DFT results

According to LAK on r²SCAN geometries, an O atom (bonded to 1 In, 1 Ga and 1 Zn at 1.87 to 2.09 Å) in amorphous InGaZnO4 (non-defective cell, melt-quench realization 1) (remark: such values missed their lab check; a learned potential made the glass) has a quadrupole coupling C_Q of ¹⁷O of 4.04 MHz.

At the DFT-HSE06 level, the carbon–gallium complex (C(O)–Ga(Si)) in α-quartz silicon dioxide (space group P3221, trigonal) (charge 0, spin 1/2, about C1 symmetry, nucleus: O with 2 Si at 1.60 to 1.61 Å, 2.86 Å from the atom with the most spin) shows an isotropic ¹⁷O hyperfine coupling a of -10.4 MHz, an axial ¹⁷O hyperfine coupling b (A∥ = a + 2b) of -2.15 MHz, a quadrupole coupling eQVzz/h of ¹⁷O of -5.44 MHz, a field-gradient asymmetry η of 0.09, a net spin on the atom (in its Voronoi cell) of 0.015 electrons and a net s spin on the atom (in its PAW sphere) of 0.001 electrons.